At the r2SCAN+rVV10 level, polar Pca2₁ orthorhombic ZrO2 (epitaxial constraint: polar phase (101), biaxial strain +3%, orientation chosen by lowest energy for this phase) shows a mean Bader charge of Zr of 2.69 e and a mean Bader charge of O of -1.35 e.